Calculated properties

Formula, Symmetry, Case, Method, Calculated band-gap energy [eV]
monoclinic GaZnFe₄ (110) surface, C2/m, 7.0 Å thin film, r²SCAN+SOC, 0.00